Simulation summary

transition-state theory on optB88-vdW//r²SCAN+rVV10 run on TiO₂ (amorphous, 4.1 OH/nm²) with the adsorbate from Ru(dmbd)(CO)₃ → Ru(dmbd)(CO)₂* + CO, H2 adsorbed, 1.46 nm² periodic slab model (remark: not checked against measurements; one patch of a glass that a learned potential made) finished: Arrhenius activation energy for molecular desorption (250 °C) = 0.15 eV, 150 °C rate constant for desorption as the intact molecule, as log10(k/s⁻¹) = 11.7, 250 °C rate constant for desorption as the intact molecule, as log10(k/s⁻¹) = 12.1, 350 °C rate constant for desorption as the intact molecule, as log10(k/s⁻¹) = 12.3, 450 °C rate constant for desorption as the intact molecule, as log10(k/s⁻¹) = 12.4
r²SCAN run on Ga/Sc co-doped Hf₀.₅Zr₀.₅O₂ (3.12/3.12 cat.%, antipolar o-phase, Pbca) with 1.56% of its O sites vacant for charge balance, zero pressure, one Hf₁₅Zr₁₅GaScO₆₃ SQS (remark: not checked against measurements) finished: E − E_Pca2_1 = -9.6 meV per formula unit
r²SCAN on r²SCAN+rVV10 geometries run on bare, unpassivated amorphous InGaZnO₄, surface Zn atom (bonded to 3 O, and to 2 F of the adsorbate; 3.1 Å below the adsorbate-free surface's top heavy atom) beside reacted F2 (split into F (on Ga and Zn) and F (on Zn)), adsorbate coverage of 0.86 per nm² (remark: one small patch, and a learned potential made the glass; other products may be lower) finished: net Bader charge of the zinc atom in the ground state = 1.40 e, atoms-in-molecules (AIM) charge on Zn with the core vacancy present and its charge counted = 2.00 e
transition-state theory with Eckart tunneling on ωB97M-V//ωB97X-D3(BJ) run on metathesis reaction IrF₆ + Al(CH₃)₃ → Ir(CH₃)F₅ + Al(CH₃)₂F in the gas phase (remark: not checked against measurements; in ωB97M-V at 300 °C it's limited by collisions, so only an upper bound; overstated, as the saddle lies below the reactants; the pair may be trapped as a complex; strong spin-orbit coupling is left out) finished: log10 of the per-collision reaction probability at 100 °C in the high-pressure limit = 0.0, log10 of the per-collision reaction probability at 200 °C in the high-pressure limit = 0.0, log10 of the per-collision reaction probability at 300 °C in the high-pressure limit = 0.0, log10 of the per-collision reaction probability at 400 °C in the high-pressure limit = 0.0
RPBE on rescaled r²SCAN geometries run on ScAl₃ [Pm-3m], Cᵢ, most favorable position, C surrounded by 4 Al and 2 Sc atoms, supplied by CH₄ decomposition with H₂ evolution (remark: not checked against measurements) finished: E_sol (no ZPE) = 2.40 eV, ΔE_sol (with r2SCAN ZPE correction) = 1.87 eV
PBEsol + transition-state theory with r²SCAN vibrations run on TaSi₂ [P6₂22], Si_Ta-V_Ta pair (remark: the same calculation in r2SCAN missed its lab check on diffusion in compounds; a lower path may exist) finished: log10 D_defect (cm²/s) at 300 °C, in-plane (⊥ c) = -44.9
r²SCAN+rVV10 run on otherwise saturated H/Si(001)-(2×1) surface, reaction B(CH3)3(g) → B(CH3)2* + CH3* (dissociative adsorption) at the two atoms of one dimer (bare Si and bare Si), computational cell spanning 2.36 nm^2 finished: ZPE contribution to E_a (from the adsorbed state) = -0.02 eV, change in zero-point energy from the separated reactants to the transition state = 0.02 eV, zero-point energy correction to the adsorption energy before reaction = 0.04 eV, zero-point correction to the reaction energy (from the separated reactants to the product) = 0.03 eV
r²SCAN+rVV10 run on polar orthorhombic (Pca21) Hf0.5Zr0.5O2 with Gd on 6.25% of the cation sites and compensating vacancies on 1.56% of the O sites, clamped to the polar phase's (001) plane at 0% biaxial strain, in its own lowest orientation, one quasi-random Hf15Zr15Gd2O63 cell (remark: not checked against measurements) finished: energy referenced to the polar Pca21 film = 0.0 meV per formula unit
ωB97M-V//ωB97X-D3(BJ) run on loss of neutral NH₂ from gas-phase Sc(NH₂)⁺ to give Sc⁺ (remark: not checked against measurements; unsure, as CCSD(T) disagrees) finished: 0 K dissociation energy = 3.99 eV
CCSD(T)//ωB97X-D3(BJ) run on SiBr₂ + I⁺ + 2e⁻ channel in the electron ionization of gas-phase SiBr₂I (remark: not checked against measurements) finished: E_th (thermochemical, 0 K) = 11.60 eV
r²SCAN + one-dimensional multiphonon theory with HSE06 coupling run on sinoite (Si₂N₂O), Hᵢ, total spin moment of 1 μB in the 0 charge state and 0 μB in the -1 charge state (remark: one charge is never the lowest (negative U); one vibration describes it poorly; depends on where the coupling is taken; such values missed their lab check badly, and real capture can be far faster) finished: direct NMP electron capture cross section, 300 K, charge state 0 = 1.4e-14 cm²
transition-state theory on r²SCAN+rVV10 run on amorphous Si₃N₄, surface groups: 4.3 NH₂/nm² + 4.3 NH/nm², bis(2,4-dimethylpentadienyl)ruthenium adsorbed on a full inhibitor layer of acetylacetone (enol) (bound by Hacac + NH2* → C5H7O2* + NH3; 3.4 per nm²), less one molecule per cell,, supercell area 1.16 nm², p_gas = 10 Pa (remark: not checked against measurements; one patch of a glass that a learned potential made; the slab has a lower form; with estimated vibrations) finished: common logarithm of the fraction of sites occupied by the intact molecule at equilibrium at 250 °C, disregarding reactions = -7.6